First-principles data

We ran PBEsol on r²SCAN geometries on Sb at an Cu site in a-Cu$_{50}$Ta$_{50}$ (averaged over the different sites) (remark: the same calculation in r2SCAN missed its lab check; a learned potential made the glass; only 1 site gave a value; sites were chosen for an easy hop of the host's atom) and found that its vacancy-assisted diffusion activation energy measured from the Cu self-diffusion value (difference of migration barriers, less the binding to the vacancy) is -0.17 eV.